Calculated properties

When SrRuAs (space group No. 129) is calculated with r2SCAN+D3(BJ), the K_0 is 38 GPa.

When Y3TiO (space group No. 221) is calculated with r²SCAN, the K_0 is 73 GPa.

When Lu4CO3 (space group No. 65) is calculated with SevenNet-0 (machine-learned potential), the K_0 is 140 GPa.

When BiIrF6 (space group No. 148) is calculated with MACE-MPA-0 (machine-learned potential), the K_0 is 23 GPa.

We ran LDA on GeBi2Sb2Te7 (space group P-3m1) and found that its K_0 is 44 GPa.

We ran r²SCAN on FeAlPb (space group No. 107) (remark: doubtful: two programs disagree under PBEsol) and found that its K_0 is 57 GPa.

We ran MACE-MPA-0 (machine-learned potential) on Na6PO5Br (space group No. 216) and found that its K_0 is 44 GPa.

We ran PBEsol on NbMoMgC (space group No. 164) and found that its K_0 is 135 GPa.

We ran SevenNet-l3i5 (machine-learned potential) on Co2P (dicobalt phosphide) (space group No. 225) and found that its K_0 is 195 GPa.

When ZrSc5Ru8In2 (space group No. 10) is calculated with PBEsol, the K_0 is 170 GPa.

We ran PET-OMat-S (machine-learned potential) on Sr2ErPt4Si3 (space group No. 115) and found that its K_0 is 101 GPa.

When VTi5ZrN7 (space group No. 160) is calculated with SevenNet-l3i5 (machine-learned potential), the K_0 is 286 GPa.